Simulation summary

HSE06 predicts that the point defect W$_\text{Hf}$ (6-fold site) in tetragonal Ge2 Hf3 [No. 127] (1/18 substitution) (remark: doubtful: it includes the strain energy of another functional's geometry) has a substitution energy E$_{sub}$ of 1.83 eV.

PET-OMAD-S+D3(BJ) (machine-learned potential) gives the point defect Na$_\text{Sb}$ (3-fold site) in stibnite Sb$_{2}$S$_{3}$ (1/16 substitution) a substitution energy E$_{sub}$ of -0.69 eV.

PBEsol predicts that monoclinic Ag2 Al4 La3 [No. 12] has an enthalpy of formation of -0.41 eV atom⁻¹.

TM predicts that a rhenium atom occupying a tin lattice site in Cu3Sn [No. 194] (1/6 substitution) has a DOS near E$_{F}$ (about ±0.4 eV) of 0.396 states/eV per atom.

TASK gives Ag4TeO4S [P213] a calculated maximum gap around the Fermi energy of 1.580 eV and a calculated E$_{gap}$ (HOMO-LUMO) of 1.580 eV.

LDA gives cubic Ba2 Nb1 O6 Ta1 [No. 225] a reflectance at 589 nm of 5.341 %, a refractive index at 589 nm of 0.986, an extinction coefficient at 589 nm of 0.471, a refractive index at 193 nm of 1.789 and an extinction coefficient at 193 nm of 1.467.

r2SCAN+SOC gives Si substituting for In (site 1 of 7) in In7N3P3As [Cm] (7.14% Si) a DOS near E$_{F}$ (about ±0.4 eV) of 0.109 states/eV per atom.

MS-B86bl predicts that the (11-20) surface of SrAuAs [P-6m2] (11.0 Å film) has a work function φ of 3.40 eV.

r²SCAN gives a (010) slab of orthorhombic Nb1 Ni1 Ti1 [No. 46] (9.1 Å thick) a DOS near E$_{F}$ (about ±0.2 eV) of 1.155 states/eV per atom.

PBEsol predicts that the neutral point defect V$_\text{Hf}$ in tetragonal Hf1 P2 Ti3 [No. 107] (supercell size: 30 atoms) has a DOS near E$_{F}$ (about ±0.4 eV) of 0.700 states/eV per atom.

r²SCAN predicts that the neutral point defect Zn$_\text{Cu}$ in trigonal Cl2 Cu3 H6 O6 Zn1 [No. 164] (supercell size: 36 atoms) has a mean radial displacement of the defect's first coordination shell (positive outward) of 0.070 angstrom and a maximum change in position of a host atom of 0.179 angstrom.

PBEsol gives Al substituting for Zn in MgCdZn2S4 [I-42m] (1 in 8) a calculated maximum gap around the Fermi energy of 1.951 eV and a calculated E$_{gap}$ (HOMO-LUMO) of 0.000 eV.

MACE-MPA-0 (machine-learned potential) gives rhombohedral Hf1 Ni1 Si1 [No. 166] (remark: without LO-TO splitting) a top zone-centre optical mode of 307 cm^-1.

rVV10 gives the point defect As$_\text{C}$ (next to 3 H) in monoclinic H$_{6}$NC$_{2}$OCl [No. 11] (1/8 substitution) a calculated maximum gap around the Fermi energy of 3.185 eV and a calculated E$_{gap}$ (HOMO-LUMO) of 0.488 eV.

PBEsol gives trigonal O2 Pu2 S1 [No. 164] a maximum local spin moment of 4.201 μB.

PET-MAD-S 1.6 (machine-learned potential) gives hexagonal Ba5 P3 [No. 193] a largest normal-mode wavenumber at the simulation cell's Brillouin-zone center of 212.8 cm^-1.